DFT results

Na2PdBr6 [R-3], on the lattice of Na2PdCl6
functional: rev-vdW-DF2
mean nearest-neighbor separation: 2.549 Å
average Br-site bond length (first coordination sphere): 2.482 Å